| compound | symmetry | case | functional | remark | result |
|---|---|---|---|---|---|
| monoclinic LaErS3 | P2_1/m | (001) facet, top layer La, then S, from the bulk band edges | r²SCAN | 4f levels left out | E_vac − E_CBM 3.66 eV |
| B-Ta2O5 | C2/c | B on Ta's site | HSE06 | - | (4+/3+) defect level above the top of the valence band 0.44 eV; (4+/3+) defect level below the bottom of the conduction band 4.27 eV; (3+/2+) defect level above the top of the valence band 1.14 eV; (3+/2+) defect level below the bottom of the conduction band 3.56 eV; (2+/1+) defect level above the top of the valence band 1.20 eV; (2+/1+) defect level below the bottom of the conduction band 3.51 eV |
| tetragonal Sc2CoIn | P4/mmm | neutral indium vacancy defect, In-rich | r²SCAN | - | defect formation energy (no ionic relaxation) 2.12 eV; change in net magnetic moment -0.7 μ_B |
| monoclinic Ca2Ti3O8 | C2/m | oxygen-site nitrogen, site 4i at 0.1 0 0.41 | r²SCAN with HSE06 band edges | further charges may be stable | (3+/1−) defect level above the top of the valence band 1.62 eV; (3+/1−) defect level below the bottom of the conduction band 2.79 eV |
| Hf0.25Zr0.75 | P6_3/mmc | randomly substituted solid solution | r²SCAN | - | mean separation between nearest-neighbor zirconium atoms 3.21 Å; mean nearest-neighbour Zr–Hf distance 3.20 Å; mean separation between nearest-neighbor hafnium atoms 3.18 Å |
| Cu3As0.875Sb0.125Se4 | I-42m | randomly substituted solid solution | r²SCAN | - | E_mix 0.7 meV per atom; Ω (regular solution model) 0.050 eV per shared site; density 5.66 g/cm3; relative volume deviation from Vegard's law 0.0 % |
| GaN | - | potassium interstitial | HSE06 | - | donor ionization energy (1+/0) 0.03 eV |
| triclinic CuP10 | P-1 | phosphorus vacancy defect, site 2i at 0.17 0.13 0.01 | r²SCAN+rVV10 with HSE06 band edges | - | unpaired-spin count for q = +1 0.00; unpaired-spin count for q = 0 1; unpaired-spin count for q = -1 0.00 |